Simulation summary

r2SCAN run on BaGe2As2 [P4_2mc] finished: shear modulus = 31 GPa, Young's modulus = 78 GPa
r2SCAN run on Ag2MgSiTe4 [I-42m] finished: density = 5.16 g/cm³, energy above competing phases = 18 meV/atom, cohesive energy = 2.98 eV/atom